When an In atom (bonded to 5 O; 2.61 Å from the defect) at an O vacancy holding one H (charge +1; as H on metal; the missing O was bonded to 4 In; nearest metals In at 2.1 Å, In at 2.2 Å, In at 2.6 Å, In at 3.0 Å and In at 3.5 Å) in non-crystalline In-Zn oxide of metal composition In:Zn = 2:1 is calculated with r²SCAN (remark: such values missed their lab check, which had only other elements; a learned potential made the glass), the ¹¹⁵In NQCC (C_Q) is 252 MHz and the quadrupole asymmetry parameter η is 0.86.

When an O atom (neighbours Ga at 1.90 Å (which has 3 O), Ga at 1.90 Å (4 O), In at 2.18 Å (5 O), In at 2.53 Å (6 O); 3.23 Å from the defect) at an O vacancy holding one H (charge 0; as H on metal; the missing O was bonded to 1 Ga and 3 Zn; nearest metals Zn at 1.7 Å, Ga at 1.8 Å, Zn at 2.0 Å, In at 3.2 Å and Ga at 3.5 Å) in amorphous InGaZnO_x (In/Ga/Zn molar ratio 3/2/1) is calculated with LAK on r2SCAN geometries (remark: not checked against measurements; a learned potential made the glass; this form is never the stable one in HSE06), the A<sub>iso</sub>(¹⁷O) is -38.8 MHz, the oxygen-17 principal hyperfine parameter A of smallest magnitude is -26.6 MHz, the oxygen-17 principal hyperfine parameter A of intermediate magnitude is -26.8 MHz and the principal value of A(¹⁷O) with the largest magnitude is -63.0 MHz.

We ran r2SCAN on HSE06 geometries on a substitutional Zn impurity at the Al site in corundum (Al<sub>2</sub>O<sub>3</sub>) (charge 0, spin 1/2, about C1 symmetry, nucleus: O with 3 Al at 1.85 to 1.96 Å and 1 Zn at 1.92 Å, 3.94 Å from the atom with the most spin) and found that its ¹⁷O C<sub>Q</sub> is -4.19 MHz and its atomic spin population (Voronoi partitioning) is 0.172 electrons.

When an O vacancy in baddeleyite (ZrO<sub>2</sub>) (q = +1, S = 1/2, 3-fold coordinated O site with a mean Zr–O distance of 2.09 Å, approximate C1 symmetry) is calculated with DD-PBE0 on HSE06 geometries, the total oxygen spin population is 0.33 electrons and the total zirconium spin population is 0.67 electrons.